First-principles data

- Be₂ScF₇ (beryllium scandium fluoride) (Pa3̄), temperature: 300: self-consistent phonons (a learned potential corrected by r2SCAN, on DFT's structure as the potential relaxed it when warm) lowest static frequency in the superlattice at 300 K by SCPH in a potential corrected to r2SCAN -8 cm⁻¹, static frequency of the softest mode that doubles the cell at 300 K by SCPH in a potential corrected to r2SCAN -8 cm⁻¹, static frequency of the lowest optical mode at Γ at 300 K by SCPH in a potential corrected to r2SCAN 50 cm⁻¹, anharmonicity σ, with zero-point motion, at 300 K by SCPH in a potential corrected to r2SCAN 0.30, volume at 300 K by SCPH in a potential corrected to r2SCAN 14.71 Å³ per atom, vibrational free energy at 300 K by SCPH in a potential corrected to r2SCAN 39.7 meV per atom
- cubic KSbF₆, temperature: 300: self-consistent phonons (a learned potential corrected by r2SCAN, on DFT's structure as the potential relaxed it when warm) lowest static frequency in the superlattice at 300 K by SCPH in a potential corrected to r2SCAN 7 cm⁻¹, static frequency of the softest mode that doubles the cell at 300 K by SCPH in a potential corrected to r2SCAN 14 cm⁻¹, static frequency of the lowest optical mode at Γ at 300 K by SCPH in a potential corrected to r2SCAN 7 cm⁻¹, static frequency of the lowest optical mode at Γ, if it's polar, at 300 K by SCPH in a potential corrected to r2SCAN 7 cm⁻¹, anharmonicity σ, with zero-point motion, at 300 K by SCPH in a potential corrected to r2SCAN 0.30, volume at 300 K by SCPH in a potential corrected to r2SCAN 16.96 Å³ per atom